Simulation summary

With HSE06@PBE, we obtain for an atomically thin sheet of Ga6Te3SeS2 (remark: doubtful: the step to a band edge, which was taken from another method's bands, may not hold here) a calculated band gap of 2.25 eV.